First-principles data

Crystal	Case	Functional	Remark	Activation energy of the forward reaction [eV]	E_TS − E_FS [eV]
regular bond between Si and O near the interface of HfO2/SiO2/Si(110)	1.0 Å into the amorphous SiO2 from interface 1, the upper (110) face of Si against SiO2, total charge 0, reaction: among the atoms of Si-O + H2O, a step that breaks O-H and forms O-H, O-Hf and Si-O	HISS	one path at one site in one model; a more direct path may be much lower; an end point may not be fully relaxed; may include a change elsewhere in the stack; not checked against measurements	0.75	0.41